Simulation summary

[DFT (r2SCAN)] ZnCu2SiS2Te2 [Fmm2], As-for-S substitution, substituted fraction x = 1/8: ΔE_sub = 1.16 eV
[MACE-MPA-0 (machine-learned potential)] Ir4Ta3ZrSi4 [Pm], Mn-for-Ta substitution (next to 6 Ir, 5 Si and 4 Ta), substituted fraction x = 1/6: ΔE_sub = 0.89 eV
[SevenNet-l3i5 (machine-learned potential)] L10 NiCu [P4/mmm], Ag substituting for Ni, 1 in 16: ΔE_sub = 0.35 eV
[r2SCAN+rVV10] Al2HgSeTe3 [P1], Sb-for-Se substitution, substituted fraction x = 1/5 (remark: doubtful: it includes the strain energy of another functional's geometry): ΔE_sub = 2.10 eV